First-principles data

compound & space group & method & result \\
\hline
Ti3Te2Se2 & C2/m & DFT (r2SCAN) & absolute local spin moment on Ti including SOC 0.76 μB; spin contribution to the total magnetic moment with SOC 0.95 μB per formula unit \\
LaY2Sb2 & P4/mbm & r2SCAN+rVV10 & absolute local spin moment on Y including SOC 0.19 μB \\
Li4Pu3ZrSe8 & R-3m & DFT (r2SCAN) & absolute local spin moment on Pu including SOC 4.72 μB; absolute local spin moment on Zr including SOC 0.32 μB; spin contribution to the total magnetic moment with SOC 15.55 μB per formula unit \\
GdTeI & Pmmn & r2SCAN+rVV10 & absolute local spin moment on Gd including SOC 6.99 μB \\
NaHf2VF11 & C2/m & r2SCAN+U & absolute local spin moment on V including SOC 2.28 μB \\
CsKCoI4 & P2_1/m & r2SCAN+U+rVV10 & absolute local spin moment on Co including SOC 2.57 μB \\
EuBiW2O9 & Pnma & DFT (r2SCAN) & absolute local spin moment on Eu including SOC 5.90 μB; spin contribution to the total magnetic moment with SOC 5.97 μB per formula unit \\
Rb4Y3PaSe8 & R-3m & r2SCAN+rVV10 & absolute local spin moment on Pa including SOC 1.14 μB; spin contribution to the total magnetic moment with SOC 1.63 μB per formula unit \\
Co2Rh2IrPt2 & C2/m & DFT (r2SCAN) & absolute local spin moment on Co including SOC 2.19 μB; absolute local spin moment on Rh including SOC 0.56 μB; absolute local spin moment on Ir including SOC 0.52 μB; absolute local spin moment on Pt including SOC 0.20 μB; spin contribution to the total magnetic moment with SOC 6.13 μB per formula unit \\
CsZnPuCl6 & P312 & r2SCAN+U & absolute local spin moment on Pu including SOC 4.56 μB; spin contribution to the total magnetic moment with SOC 4.86 μB per formula unit \\
Rb4PaPu3S8 & R-3m & r2SCAN+rVV10 & absolute local spin moment on Pa including SOC 0.93 μB; absolute local spin moment on Pu including SOC 4.73 μB; spin contribution to the total magnetic moment with SOC 16.46 μB per formula unit \\
NpNbO4 & C2/c & r2SCAN+U & absolute local spin moment on Np including SOC 3.31 μB \\
NaLa2USe6 & R3 & r2SCAN+rVV10 & absolute local spin moment on U including SOC 1.20 μB \\
LiPbCrO4 & Imma & r2SCAN+U & absolute local spin moment on Cr including SOC 2.44 μB \\
TaVFe & Imma & DFT (r2SCAN) & absolute local spin moment on V including SOC 0.35 μB; absolute local spin moment on Fe including SOC 1.99 μB; spin contribution to the total magnetic moment with SOC 1.49 μB per formula unit \\
Ba3Bi2RuO9 & P-1 & DFT (r2SCAN) & absolute local spin moment on Ru including SOC 1.61 μB \\